Computed values

MAX-phase V2GaC, substitutional Au on the Ga site, on 1 of 8 sublattice sites; v2-sregTM; density of states within about 0.4 eV of the Fermi energy 0.581 states/eV per atom
W4Cr5 (I4/mmm), neutral Cr vacancy (14-fold site), 27-atom cell; GGA-PBEsol; density of states within about 0.4 eV of the Fermi energy 0.748 states/eV per atom
CdI2-type ZrTe2; r2SCAN+rVV10; density of states within about 0.4 eV of the Fermi energy 0.260 states/eV per atom
Hf3Ta2NbC6 (P3m1, trigonal), substitutional Ti on the Hf site (site 2 of 3), on 1 of 9 sublattice sites; r2SCAN+SOC; density of states within about 0.4 eV of the Fermi energy 0.241 states/eV per atom
Mg2AgPd3Al4 (P1, triclinic); GGA-PBEsol; density of states within about 0.4 eV of the Fermi energy 0.324 states/eV per atom; mixing energy relative to MgAg2Al2 and MgPd2Al2 in the C2/m structure -8.215 meV atom⁻¹
Nb2WVS8 (Pmm2, orthorhombic), neutral vanadium on the Nb site (site 2 of 2), 24-atom simulation cell; rVV10; density of states within about 0.4 eV of the Fermi energy 0.521 states/eV per atom; spin polarisation in the vicinity of the Fermi level -8.99 %; total spin moment ms of the cell 3.4 Bohr magnetons; maximum site-projected spin moment 1.086 Bohr magnetons
CuSbF6 (P-31c, trigonal), substitutional Mg on the Cu site, on 1 of 6 sublattice sites; DFT-LDA; density of states within about 0.4 eV of the Fermi energy 0.155 states/eV per atom
Ba2CuO2F2 (I4/mmm), neutral Ba-on-Cu antisite, 35-atom cell; r2SCAN+SOC; density of states within about 0.4 eV of the Fermi energy 0.086 states/eV per atom